formula, symmetry, case, functional, result
Nb3Rh, Fm-3m, -, vdW-DF3-opt1, density of states N(E) averaged over approximately EF ± 0.2 eV 0.698 states/eV per atom; ΔE (vs. Pm-3n phase) 51.82 meV per atom
CdSnSr, P6_3mc, -, DFT-LDA, density of states N(E) averaged over approximately EF ± 0.2 eV 0.105 states/eV per atom
Al2MnSi, P6_3/mmc, -, DFT (r2SCAN), density of states N(E) averaged over approximately EF ± 0.2 eV 0.431 states/eV per atom
BaNiIn, P63/mmc, -, r²SCAN+rVV10, density of states N(E) averaged over approximately EF ± 0.2 eV 0.809 states/eV per atom
AuInTe4, C2/m, -, optB86b-vdW, density of states N(E) averaged over approximately EF ± 0.2 eV 0.525 states/eV per atom
Ru2Si, P-62m, on the lattice of Co2Si, BEEF-vdW, density of states N(E) averaged over approximately EF ± 0.2 eV 0.598 states/eV per atom
GeMoO2, C2/m, -3% biaxial strain in the (010) plane, DFT-LDA, "density of states N(E) averaged over approximately EF ± 0.2 eV 0.344 states/eV per atom; ⟨vF⟩ 6.090 10⁵ m/s; strain energy 24.17 meV per atom; average in-plane normal stress (+ tensile, − compressive) -12.69 GPa"
NbSi, Cmcm, on the lattice of ZrSi, DFT (r2SCAN), density of states N(E) averaged over approximately EF ± 0.2 eV 0.596 states/eV per atom; ⟨vF⟩ 4.810 10⁵ m/s